Simulation summary

MS-B86bl predicts that neutral V$_\text{S}$ (site 3 of 4) in orthorhombic NbW$_2$MoS$_8$ (No. 25) (24-atom cell) has a mean density of states in a window of roughly ±0.4 eV centred on E$_F$ of 0.178 states/eV per atom.
r2SCAN gives rhombohedral Sr$_3$Rh$_2$Zn (No. 167) (remark: doubtful: the average over energy may be far from the value at the Fermi level itself, and can even change the other way) a mean density of states in a window of roughly ±0.4 eV centred on E$_F$ of 0.435 states/eV per atom.
r2SCAN+D3(BJ)-ATM gives monoclinic La$_3$GaO (No. 12) a mean density of states in a window of roughly ±0.4 eV centred on E$_F$ of 0.813 states/eV per atom.
HSEsol gives Ti5Pt3 (P63/mcm) a mean density of states in a window of roughly ±0.4 eV centred on E$_F$ of 0.643 states/eV per atom.
SG4 predicts that orthorhombic TaWCo$_3$Ni$_3$ (No. 38) has a mean density of states in a window of roughly ±0.4 eV centred on E$_F$ of 0.702 states/eV per atom.
HSE06 gives Ge$_\text{Si}$ in orthorhombic Hf$_4$SiN$_2$ (No. 63) (1 in 4) a mean density of states in a window of roughly ±0.4 eV centred on E$_F$ of 0.292 states/eV per atom.
r2SCAN predicts that neutral V$_\text{Te}$ (5-fold site) in monoclinic Sc$_4$AsTe$_4$ (No. 12) (27-atom cell) has a mean density of states in a window of roughly ±0.4 eV centred on E$_F$ of 0.447 states/eV per atom.
r2SCAN predicts that neutral V$_\text{N}$ in cubic Ti$_3$Ga$_2$N (No. 213) (24-atom cell) has a mean density of states in a window of roughly ±0.4 eV centred on E$_F$ of 0.768 states/eV per atom.
AM05 predicts that Ta$_\text{W}$ (site 2 of 2) in monoclinic W$_2$Mo$_7$Pt$_3$ (No. 6) (1 in 4) has a mean density of states in a window of roughly ±0.4 eV centred on E$_F$ of 0.865 states/eV per atom.
PBEsol gives Sr7CaSb2As2 (Imma) (far pair) a mean density of states in a window of roughly ±0.4 eV centred on E$_F$ of 0.536 states/eV per atom and an E$_{int}$ of the pair (< 0 for attraction) of -0.030 eV.
r2SCAN predicts that Ni$_\text{Fe}$ in tetragonal Cu$_3$FeS$_4$ (No. 121) (1 in 4) has a mean density of states in a window of roughly ±0.4 eV centred on E$_F$ of 0.575 states/eV per atom, a DOS spin polarization near E$_F$ of 33.00 %, a cell spin magnetic moment of 10.29 Bohr magnetons and a highest spin moment of any atom of 3.384 Bohr magnetons.
optB88-vdW predicts that neutral F$_\text{i}$ in tetragonal Sr$_2$Zr$_2$Sb$_2$OF$_2$ (No. 139) (36-atom cell) has a mean density of states in a window of roughly ±0.4 eV centred on E$_F$ of 0.284 states/eV per atom.